wurtzite aluminum nitride, Li–Sc complex (Li_Al–Sc_Al), charge 0, spin 1, about Cs symmetry, nucleus: Al with 4 N at 1.87 to 1.91 Å, 1.91 Å from the atom with the most spin, mean of 2 alike | PBEsol on HSE06 geometries (remark: the isotropic part lacks core polarization) | isotropic component of the aluminum-27 hyperfine interaction: -8.69 MHz | ²⁷Al anisotropic hyperfine constant b (A∥ = a + 2b): 0.66 MHz
clean MgO(100) slab, band of the umbrella of CH3 bonded to Mg and Si (one mode per cell) at the reacting site after the step SiMe3(NMe2) → SiMe3* + NMe2*, 1.4 nm² cell | r2SCAN+rVV10 (remark: not checked against measurements; the product may have lower forms) | per-cell infrared absorption intensity for light polarized normal to the surface: 2.7 km/mol
amorphous In-Ga oxide (In:Ga = 1:5), O atom (bonded to 3 Ga at 1.85 to 1.93 Å), defect-free, quenched sample 4 | HSE06 on r2SCAN geometries (remark: such values missed their lab check; a learned potential made the glass) | ¹⁷O C_Q: 7.06 MHz
In3AlAs4 in P-43m, I on As's site, an ordered alloy, with the pure elements as reservoirs | HSE06 hybrid DFT (remark: not checked against measurements) | E_form (EF at midgap): 0.63 eV | thermodynamically stable charge state at EF = E_VBM + Eg/2: 2 e | defect formation energy ΔHD,q (q = +2, EF = EV): -0.41 eV